[r²SCAN+rVV10] low-cristobalite SiO₂(101) carrying 4.9 single (Q³) SiOH groups per 100 Å², reaction O-Al(acac)2* + H2O + H2O → O-Al(OH)(acac)* + Hacac + H2O (co-reactant's ligand exchange; following O-H* + Al(acac)3 → O-Al(acac)2* + Hacac; the grafted Al is bonded to one O of the surface), 1.63 nm² cell: d(Al–O) of the new bond in the product = 1.74 Å